PBEsol0 predicts that zinc blende Si0.5Ge0.5 (remark: doubtful: it includes the strain energy of another functional's geometry) has a ΔE_mix vs. Fd-3m Si and Fd-3m Ge of 19.57 meV atom⁻¹.